Simulation summary

* monoclinic Ga4Sb3PS4 in Cm: PET-OMat-S (machine-learned potential) (remark: doubtful: it relaxed to a cell whose proportions differ from the given one's by over 8%) B_0 16 GPa